DFT results

Calculations on the (110) surface of KNa2P (Fm-3m) (5.1 Å film) with PBEsol yield a specific surface energy of 0.30 J m-2.
With r²SCAN, we obtain for a neutral arsenic vacancy (site 4 of 4) in InGa5P2As4 (Pmm2, #25) (supercell size: 24 atoms) (remark: doubtful) a net spin magnetisation per cell of 0.469 μB and a maximum spin magnetic moment on a single atom of 0.051 μB.
Calculations on CoCu5Al (I4mm, #107) with EAM (force field) yield a single-crystal elastic constant C44 of 53.09 GPa, a polycrystalline Poisson's ratio ν (Hill average) of 0.349, a longitudinal wave velocity of the polycrystalline aggregate of 4.428 km/s, a polycrystalline shear wave velocity of 2.134 km/s and a θ_D from the mean sound velocity of 308.1 K.
With PET-OMat-S (machine-learned potential), we obtain for a neutral nitrogen interstitial in TiCuAl4 (I4/mmm, #139) (24-atom supercell, elemental reference states) an E_f of -1.38 eV.
With r²SCAN, we obtain for a (001) slab of Mg3Rh2Zn4 (C2/m, #12) (t_film = 7.7 Å) an E_vac − E_F of 3.17 eV.
With r²SCAN, we obtain for a (100) slab of Rb2PBr5 (I4mm, #107) (t_film = 7.7 Å) a CBM depth below vacuum of 3.02 eV.
With r²SCAN, we obtain for a (111) slab of Mg6Ga2N (Fm-3m, #225) (t_film = 14.9 Å) a mean density of states in a window of roughly ±0.2 eV centred on E_F of 0.431 states/eV per atom.
Calculations on Sc3RuCoGa4 (P-6, #174) with optPBE-vdW yield a volume of 16.7 Å³/atom.
Calculations on Pd substituting for Ag in Ba3SrAg (Pm-3m) (25% Pd) with r²SCAN yield a mean density of states in a window of roughly ±0.4 eV centred on E_F of 1.103 states/eV per atom.
With PBEsol, we obtain for a (010) slab of ordered Cd0.25Zn0.75S0.75Te0.25 (Cm, #8) (t_film = 4.0 Å) an E_vac − E_VBM of 6.01 eV.
Calculations on a two-dimensional structure of Ta2Se (P4/nmm, #129) (3 layers thick) with r²SCAN+D3(BJ) yield an average nearest-neighbor distance ⟨d_NN⟩ of 2.720 Å, a thickness between the outermost atoms of 27.02 Å and a mean layer spacing of 9.904 Å.
With PBEsol, we obtain for Ni substituting for Fe in Fe2B (I4/mcm) (1 in 16) a mean density of states in a window of roughly ±0.4 eV centred on E_F of 0.844 states/eV per atom, a near-E_F spin polarization of -8.98 %, a net spin magnetisation per cell of 25.2 μB and a maximum spin magnetic moment on a single atom of 1.881 μB.